Simulation summary

Crystal; Space group; Case; Method; Least direct gap by G0W0 from r2SCAN [eV]; Excess of the least direct gap over the band gap by G0W0 from r2SCAN [eV]
CsLiZnS₂; I4̄m2, no. 119; -; G₀W₀@r2SCAN; 4.54; 0.00
Li8Tc6O25; P1; start: r²SCAN; G₀W₀@r2SCAN; 3.90; 0.00